{"formula": "the gas-phase dissociative ionization e⁻ + CH3CHFCH3 → CH3CFCH3⁺ + H + 2 e⁻", "case": "parent molecule: 2-fluoropropane", "xc": "CCSD(T)//ωB97X-D3(BJ)", "0 K thermochemical limit for the reaction [eV]": 11.30}
{"formula": "OH adsorbed on α-cristobalite SiO2(101) with 2.4 OSiMe3 and 2.4 OH per nm²", "case": "molecular adsorption, coverage 0.61 nm⁻²", "xc": "ωB97M-V//r²SCAN+rVV10", "remark": "not checked against measurements; one of several forms of this termination; at best metastable, as a reacted form is lower in r2SCAN+rVV10", "E_ad (negative values indicate attraction to the surface) [eV]": -0.60}
{"formula": "the gas-phase reaction SiI2(CH3)2 → SiI2CH3 + CH3", "xc": "optB88-vdW//PBE0-D3(BJ)", "remark": "not checked against measurements", "heat of reaction, ΔH, at 298 K [kJ mol⁻¹]": 341.7}
{"formula": "otherwise H-covered Si0.5Ge0.5(001)-2×1", "case": "reaction Cl* + H* → HCl(g) (recombinative desorption) at neighbouring atoms of two dimers in one row (Si-Cl and Si-H), 2.46 nm² cell", "xc": "transition-state theory on RPBE//r²SCAN+rVV10", "remark": "r2SCAN+rVV10 missed its lab check on barriers; one random arrangement of the alloy; the products lie above the transition state", "log10 of the rate constant in s⁻¹ at 400 °C": -6.4, "log10 of the rate constant in s⁻¹ at 600 °C": -1.7, "log10 of the rate constant in s⁻¹ at 800 °C": 1.3, "log10 of the rate constant in s⁻¹ at 1000 °C": 3.3}
{"formula": "SiHOC(CH₃)(CHC(CH₃)(O))(a) fragmentation to acac(a) + SiH(a) on (110)-oriented CsCl-type RuSi with Ru and Si in the terminating layer", "case": "acac: acetylacetonate", "xc": "harmonic transition-state theory on rev-vdW-DF2", "remark": "this method missed its lab check on barriers; close to its periodic image, so may depend on the cell's size", "log10(k_1/s⁻¹), forward step, T = 200 °C": 3.7, "log10(k_1/s⁻¹), forward step, T = 300 °C": 5.3, "log10(k_1/s⁻¹), forward step, T = 400 °C": 6.4, "300 °C reverse rate constant per site at unit coverages, log10(k/s⁻¹)": 9.5}
{"formula": "the gas-phase dissociative electron attachment e⁻ + BCl2(acac) → BCl2⁻ + acac", "case": "acac: acetylacetonato", "xc": "ωB97M-V//ωB97X-D3(BJ)", "remark": "not checked against measurements", "0 K thermochemical limit for the reaction [eV]": 4.41}
{"formula": "[SiO₂F₂]²⁻ in aqueous solution", "case": "tetrahedral geometry, singlet state", "xc": "ωB97M-V/SMD//B3LYP-D4 with no outer waters", "Si partial atomic charge (IAO) [e]": 1.85, "average net charge per F ligand from IAO population analysis [e]": -0.65, "average oxo ligand charge (IAO) [e]": -1.28}
{"formula": "CH₃CH(CH₃)NC(CH₃)NC(CH₂)CH₃ on Co/Si-terminated CoSi(100)", "xc": "r²SCAN+rVV10//rev-vdW-DF2", "remark": "the same calculation in rev-vdW-DF2 missed its lab check; the slab's lower magnetic state isn't used", "formation energy relative to CH₄(g), NH₃(g) and H₂(g) [eV]": 5.84}
{"formula": "bare Ir(111)", "case": "etch step HCl(g) → Cl (on 1 Ir) + H (on 1 Ir) (HCl breaking its H-Cl bond), 1.02 nm² cell", "xc": "rev-vdW-DF2//r²SCAN+rVV10", "remark": "not checked against measurements", "adsorption energy of the unreacted molecule (negative = exothermic) [eV]": -0.22, "reaction energy relative to the separated reactants [eV]": -1.00}
{"formula": "gallium zinc oxide (amorphous, 5 Ga per 1 Zn)", "case": "O atom (neighbours Ga at 1.83 Å (which has 3 O), Zn at 1.91 Å (5 O), Zn at 1.97 Å (4 O); 3.34 Å from the defect) at an O vacancy (charge +1; the missing O was bonded to 3 Ga; nearest metals Ga at 1.8 Å, Ga at 1.9 Å, Ga at 2.5 Å, Zn at 3.1 Å and Ga at 3.4 Å)", "xc": "HSE06 on r²SCAN geometries", "remark": "a learned potential made the glass; this form is never the stable one in HSE06", "spin-up minus spin-down s-electron count in the atomic PAW sphere [electrons]": 0.005, "α minus β p-electron population in the atom's PAW sphere [electrons]": 0.054}
{"formula": "a-In–Ga–Zn–O with cation ratio In:Ga:Zn = 2:1:1", "case": "In atom (bonded to 6 O at 2.10 to 2.49 Å), undefected host, quenched structure no. 2", "xc": "r²SCAN with semicore states", "remark": "such values missed their lab check, which had only other elements; a learned potential made the glass", "indium-115 quadrupolar coupling C_Q [MHz]": 247}
{"formula": "*Mo(C₂H₅)I₃ → *Mo(C₂H₄)I₃ + *H over Mo(110)", "xc": "harmonic transition-state theory on r²SCAN+rVV10//rev-vdW-DF2", "remark": "the same calculation in rev-vdW-DF2 missed its lab check on barriers", "log10(k_1/s⁻¹), forward step, T = 200 °C": 7.1, "log10(k_1/s⁻¹), forward step, T = 300 °C": 8.0, "log10(k_1/s⁻¹), forward step, T = 400 °C": 8.7, "300 °C reverse rate constant per site at unit coverages, log10(k/s⁻¹)": 0.5}
{"formula": "rutile (titania)", "case": "F(O) defect, charge 0, spin 1/2, about Cs symmetry, nucleus: Ti with 5 O at 1.98 to 2.04 Å and 1 F at 2.08 Å, with the most spin", "xc": "PBEsol on HSE06 geometries", "remark": "hardly checked against measurements for such a metal; the orbital term is left out, and may be large", "⁴⁷Ti anisotropic hyperfine coupling b (A∥ = a + 2b) [MHz]": 7.17}
{"formula": "PdTa", "sg": "P4/nmm", "case": "r2SCAN-relaxed structure", "xc": "DFT (PBEsol)", "⟨v_F⟩ [×10⁵ m/s]": 5.66}
{"formula": "Ge–H cleavage of Ge(GeH₃)₃-H by OH⁻ (germanium cluster model, aqueous)", "case": "1 M etchant, +3 explicit H2O, direct reaction, no adduct formed", "xc": "ωB97M-V/C-PCM//B3LYP-D4", "remark": "this method missed its lab check; the change with temperature is unreliable; rough, as its top isn't a saddle; ωB97M-V's barriers for Ge and SiGe are far above those from measured etch rates", "log10 of the Eyring rate constant per bond (s⁻¹) at 80 °C and 1 M etchant": -8.8}
{"formula": "ferroelectric orthorhombic phase of HfO₂ with 6.25% Ce on cation sites, the dopants filling neighbouring cation layers perpendicular to [010] one after another", "case": "homogeneous switching via polar/spacer layer exchange, stress-free Hf₃₀Ce₂O₆₄ cell", "xc": "HSE06 on r²SCAN+rVV10 geometries", "remark": "not checked against measurements; may be too low, as this method's own top may lie elsewhere; another path to the same state is lower", "energy barrier for polarization reversal [meV per formula unit]": 43.1}
{"formula": "amorphous In-Ga-Zn oxide (In:Ga:Zn = 1:1:4)", "case": "O atom (neighbours Ga at 1.84 Å (which has 4 O), Zn at 1.93 Å (4 O), In at 2.14 Å (5 O); H at 2.13 Å; 2.13 Å from the defect) at an O vacancy holding two H (charge +1; as two H on metals; the missing O was bonded to 2 In and 2 Zn; nearest metals Zn at 2.0 Å, In at 2.0 Å, Zn at 2.2 Å, In at 2.9 Å and Ga at 3.0 Å)", "xc": "LAK on r²SCAN geometries", "remark": "a learned potential made the glass; the structure isn't a minimum in HSE06; this form is never the stable one in HSE06", "one-third of the trace of the ¹⁷O hyperfine tensor [MHz]": -44.3, "principal ¹⁷O HFCC (smallest in magnitude) [MHz]": -22.8, "¹⁷O hyperfine principal value (intermediate in magnitude) [MHz]": -23.3, "¹⁷O hyperfine tensor eigenvalue of greatest magnitude [MHz]": -86.9}
{"formula": "gaseous SnMe(NMe2)3⁺", "case": "doublet, cation of: tris(dimethylamido)(methyl)tin", "xc": "ωB97X-D3(BJ)", "zero-point vibrational energy [eV]": 7.684}
{"formula": "polar orthorhombic (Pca21) Hf0.5Zr0.5O2 with Mg on 3.12% of the cation sites and compensating vacancies on 1.56% of the O sites", "case": "(111) film at -1% biaxial strain, one quasi-random Zr16Hf15MgO63 cell, uniform polarization reversal with the polar and spacer layers swapping roles", "xc": "HSE06 on r²SCAN+rVV10 geometries", "calculated band-gap energy (at the transition state) [eV]": 5.48}
{"formula": "amorphous Si₃N₄ surface terminated with 4.3 NH₂ and 4.3 NH groups per nm²", "case": "band of the antisymmetric N-H stretch of weakly hydrogen-bonded NH2 bonded to Si (mixed with the symmetric N-H stretch of hydrogen-bonded NH2 bonded to Si; one mode per cell), simulation cell of 1.2 nm²", "xc": "r²SCAN+rVV10", "remark": "one small patch, and a learned potential made the glass", "average bond length for the stretching mode [angstrom]": 1.016, "longitudinal Cartesian force constant between the bonded atoms [eV/Å²]": 39.9, "band composition (share of the assigned motion) [%]": 67, "H···N hydrogen bond distance [angstrom]": 2.34}
{"formula": "one Au atom on free-standing monolayer 1H-WS2 with O in place of one S of the upper face", "case": "where it lands from below", "xc": "r²SCAN+rVV10", "Bader charge of Au [e]": -0.08, "Hirshfeld atomic spin moment, Au [μB]": 0.68, "total magnetization [μB]": 1, "minimum Au–S separation [angstrom]": 2.32}
{"formula": "a-In–Ga–Zn–O with cation ratio In:Ga:Zn = 5:1:3", "case": "Zn atom (bonded to 5 O; to 4 O without the defect; 2.41 Å from the defect) at interstitial H (charge -1; as a hydroxyl; nearest metals Zn at 2.4 Å, In at 2.6 Å, In at 2.7 Å, In at 2.7 Å and In at 2.8 Å)", "xc": "LAK on r²SCAN geometries", "remark": "such values missed their lab check; a learned potential made the glass; it may ionize in a larger cell; metals trap two of the electrons, and in HSE06 such forms are almost never as stable as charge +1", "⁶⁷Zn NQCC (C_Q) [MHz]": 19.4}
{"formula": "anatase-phase TiO₂ in which silicon replaces 1 of the titanium atoms in 16 formula units", "case": "stress-free, space group P-4m2, the ideal anatase cell's axes a ≤ b, single domain at 0 K and fixed strain", "xc": "DFT (PBEsol)", "remark": "the same calculation in r2SCAN+rVV10 missed its lab check", "mean static relative permittivity": 44.8, "static dielectric constant along a": 53.7, "total (electronic + ionic) dielectric constant along b": 53.7, "static relative permittivity along the c axis": 27.2}
{"formula": "interstitial H atom in the vicinity of the a-Al₂O₃/a-InGaZn₄O₇ interface", "case": "host a-InGaZn₄O₇, depth from interface 2: 1.7 Å, bonded neighbors: 1 O at q = +1, 2 Zn at q = -1", "xc": "TASK", "remark": "one site in one model; its depth differs with its charge; the same calculation in HSE06 missed its lab check", "effective electron correlation energy, U_eff, of the defect in charge state 0 [eV]": -3.97}